ωB97M-V/SMD//B3LYP-D4 with 12 explicit outer waters run on aqueous [Ag(C2H7NO)(OH)], linear, singlet, ligand bound by 1 amine N, protonated at alcohol O; ligand, in any protonation state: ethanolamine finished: net IAO charge on the outer-sphere waters = -0.19 e
DFT-HSE06 run on alpha-Al2O3 in R-3c, rhombohedral, missing O atom adjacent to an Y-for-Al substitution (V_O–Y_Al), charge +1, spin 1/2, about C1 symmetry, nucleus: Al with 5 O at 1.82 to 1.95 Å, with the most spin finished: ²⁷Al nuclear quadrupole coupling constant (NQCC) = 3.64 MHz, EFG asymmetry parameter η = 0.84, site spin magnetisation (Voronoi-cell integration) = 0.244 electrons, local s-channel spin population (PAW-sphere projection) = 0.020 electrons, integrated p spin density inside the atomic PAW sphere = 0.035 electrons, integrated d spin density inside the atomic PAW sphere = 0.014 electrons
harmonic transition-state theory on r²SCAN+rVV10//rev-vdW-DF2 run on BH3* → BH2* + H* on Mo(321) already carrying 10.8 × 10¹⁴ F adatoms/cm², 1.11 nm² cell (remark: the same calculation in rev-vdW-DF2 missed its lab check on clean surfaces' barriers; the layer rearranges into a higher form than its reference, and a lower one may exist) finished: log10 of the forward rate coefficient in s⁻¹ at 200 °C = 12.1, log10 of the forward rate coefficient in s⁻¹ at 300 °C = 12.3, log10 of the forward rate coefficient in s⁻¹ at 400 °C = 12.4
transition-state theory on RPBE//r²SCAN+rVV10 run on α-SiO2 (cristobalite) (101) functionalized with 4.9 OCH3 groups per nm², etch step (*O)3Si(OCH3) + HF(g) + H2O(g) → (*O)2SiF(OCH3) + *OH + H2O(g) (HF breaking the Si-O back bond, with H2O as the proton's relay), 1.63 nm² cell (remark: r2SCAN+rVV10 missed its lab check on barriers; the products lie above the transition state) finished: log10 k (k in s⁻¹, reaction from the adsorbed state, 25 °C) = -17.4, log10 k (k in s⁻¹, reaction from the adsorbed state, 250 °C) = -5.1, log10 k (k in s⁻¹, reaction from the adsorbed state, 600 °C) = 1.4
RPBE on r²SCAN geometries run on TiC in Fm-3m, cubic, interstitial Ta diffusion (remark: not checked against measurements; a lower path may be missing) finished: barrier to long-range 3D migration = 3.27 eV, highest saddle-point energy along the Ta diffusion path relative to bulk Ta = 10.56 eV, E_m for the direct interstitial mechanism, solute never residing on a host site = 0.63 eV
PBE0-D3(BJ)//ωB97X-D3(BJ) run on the gas-phase dissociative ionization e⁻ + Y(NH2)(NMe2)2 → Y(NMe2)2⁺ + NH2 + 2 e⁻ (remark: not checked against measurements) finished: thermodynamic threshold energy at 0 K = 9.16 eV
DFT-r2SCAN run on amorphous Ga-Zn-O with Ga:Zn = 1:2, O atom (bonded to 2 Ga and 1 Zn; 2.74 Å from the defect) at an O vacancy (charge 0; the missing O was bonded to 3 Ga and 1 Zn; nearest metals Ga at 1.6 Å, Ga at 1.7 Å, Ga at 2.1 Å, Zn at 2.4 Å and Ga at 3.1 Å) (remark: not checked against measurements; a learned potential made the glass; with the core hole its sign may differ) finished: initial-state contribution to the O 1s binding energy shift from the average over O atoms in the defect-free film = 0.32 eV, defect-induced initial-state shift in the O 1s binding energy of the same atom = 0.02 eV
DFT-HSE06 run on BN in F-43m, cubic, Ti-for-B substitution (Ti_B), net spin 0 μB at charge +1 and 1 μB at charge 0 (remark: such barriers missed their lab check, and real ones can be far lower) finished: Marcus electron-capture barrier, q = +1 = 1.94 eV
transition-state theory with Eckart tunneling on r²SCAN-D4//ωB97X-D3(BJ) run on gas-phase insertion MoH2(EtCp)2 + SiH2 → MoH(EtCp)2(SiH3) (remark: the same calculation in ωB97M-V missed its lab check on rates; in ωB97M-V at 300 °C it's limited by collisions, so only an upper bound; overstated, as the saddle lies below the reactants; may be far slower at low pressure) finished: log₁₀ of the rate coefficient in cm³ molecule⁻¹ s⁻¹ at 100 °C in the high-pressure limit = -9.4, log₁₀ of the rate coefficient in cm³ molecule⁻¹ s⁻¹ at 200 °C in the high-pressure limit = -9.3, log₁₀ of the rate coefficient in cm³ molecule⁻¹ s⁻¹ at 300 °C in the high-pressure limit = -9.3, log₁₀ of the rate coefficient in cm³ molecule⁻¹ s⁻¹ at 400 °C in the high-pressure limit = -9.2
r²SCAN on r²SCAN+rVV10 geometries run on freestanding ZnO thin film with (100) surfaces and 8 cation layers derived from the Fm-3m rocksalt structure, 2×2 cell, with 4 H2O taken up on each face per 36 Å² cell (remark: not checked against measurements; sensitive to the arrangement of H) finished: absolute difference in E_vac between the top and bottom surfaces = 0.01 eV
PBEsol on HSE06 geometries run on amorphous InGaZn4O7 with an amorphous HfO2 overlayer, model's 4 O atoms bonded to two Hf and two Zn in the amorphous HfO2 in a stack (remark: atoms' shifts narrowly missed their lab check; one small model of the interface) finished: mean initial-state O 1s binding energy shift relative to the average in the amorphous HfO2 interior = 0.30 eV, lower end of the range of initial-state O 1s binding energy shifts from the average line inside the amorphous HfO2 = 0.13 eV, highest initial-state contribution to the oxygen 1s binding-energy shift relative to the mean line inside the a-HfO2 = 0.53 eV
rev-vdW-DF2//r²SCAN+rVV10 run on Pd(111) with 1.0 Br/nm² on the terrace, etch step *PdBr + *Br → PdBr2(g) (the Pd is an adatom, and takes Br from the terrace), 1.05 nm² cell (remark: not checked against measurements; a higher saddle may lie on the way; another form of the site takes a further ligand with no barrier; its electronic state is in doubt; the saddle may be that of another motion) finished: energy barrier = 0.09 eV, energy barrier of the back reaction from the adsorbed products = 0.15 eV
r²SCAN+rVV10 run on a bilayer of α-In2Se3-type Al2Te3 (fourfold side down) on α-In2Se3-type Al2Te3 (fourfold side up) in AcBbA BcCaB stacking, sites lettered from the bottom, anions in capitals (remark: not checked against measurements) finished: spacing of the atomic planes bounding the van der Waals gap = 3.604 Å, potential step (top vacuum minus bottom vacuum) = -12.0 mV, in-plane rigid-layer mode frequency = 11.0 cm⁻¹, interlayer breathing mode frequency in the rigid-layer approximation = 20.1 cm⁻¹, ⟨φ⟩_top − ⟨φ⟩_bottom (layer averages of the electrostatic potential at the atoms) = -15.4 mV, Δn_e transferred from the lower to the upper layer = 0.53 ×10¹² cm⁻²
DD-PBE0 on HSE06 geometries run on bixbyite In2O3 in Ia-3, cubic, Mo-for-In substitution adjacent to a Ga-for-In substitution (Mo_In–Ga_In), charge +1, spin 1, on the In site with 6 O at a mean 2.18 Å and the In site with 6 O at a mean 2.19 Å, about C1 symmetry, nucleus: In with 6 O at 2.13 to 2.26 Å, 3.38 Å from the atom with the most spin (remark: the isotropic part lacks core polarization) finished: isotropic part of the ¹¹⁵In hyperfine interaction = 111 MHz, ¹¹⁵In anisotropic HF coupling A_aniso (A∥ = A_iso + 2A_aniso) = 2.22 MHz
transition-state theory on rev-vdW-DF2//r²SCAN+rVV10 run on otherwise bare InP(111)A-(2 × 2) surface, reaction AsH3(g) + CH3* → AsH2* + CH4(g) (exchange with a surface group; the molecule's H atom bonds to the surface group's C atom, and the rest of the molecule stays on the surface) at a surface In atom, a neighbouring P bears H, 1.80 nm² cell (remark: not checked against measurements) finished: log10(rate/s⁻¹) per free site from the gas at 1 Torr, 400 °C = -1.8, log10(rate/s⁻¹) per free site from the gas at 1 Torr, 550 °C = -1.1, log10(rate/s⁻¹) per free site from the gas at 1 Torr, 700 °C = -0.6, log10 of the surface reaction rate constant in s⁻¹, starting from the adsorbed state, at 400 °C = 5.7, log10 of the surface reaction rate constant in s⁻¹, starting from the adsorbed state, at 550 °C = 6.7, log10 of the surface reaction rate constant in s⁻¹, starting from the adsorbed state, at 700 °C = 7.4
DFT-r2SCAN run on amorphous In-Ga-O with In:Ga = 1:2, O atom (of a hydroxyl; neighbours Ga at 1.90 Å (which has 4 O), Ga at 1.94 Å (4 O); H at 0.979 Å; 0.98 Å from the defect) at interstitial H (charge +1; as a hydroxyl; nearest metals Ga at 2.4 Å, Ga at 2.4 Å, Ga at 3.0 Å, Ga at 3.1 Å and In at 3.4 Å) (remark: such values missed their lab check; a learned potential made the glass) finished: NQCC C_Q for ¹⁷O = 8.26 MHz, EFG asymmetry parameter η = 0.47